Computed values

Calculations on Pb3SnO8 in Pm with DFT-LDA (remark: doubtful: it includes the strain energy of another functional's geometry) yield an alloy formation enthalpy from the Pnma parent compounds PbO2 and SnO2 of 9.675 meV per atom.